First-principles data

intermetallic VNi14Sn in P4/mmm, 119Sn Mössbauer resonance
functional: DFT-r2SCAN
Sn isomer shift relative to CaSnO3 or SnO2: 1.24 mm/s
nuclear quadrupole splitting of Sn: -0.18 mm/s
electric field gradient V_zz at Sn: 2.16 ×10²¹ V/m²
EFG asymmetry parameter η at the Sn site: 0.00

intermetallic ZnIn6Sn in C2/m, 119Sn Mössbauer resonance
functional: DFT-r2SCAN
Sn isomer shift relative to CaSnO3 or SnO2: 2.77 mm/s
nuclear quadrupole splitting of Sn: 0.52 mm/s
electric field gradient V_zz at Sn: -6.05 ×10²¹ V/m²
EFG asymmetry parameter η at the Sn site: 0.48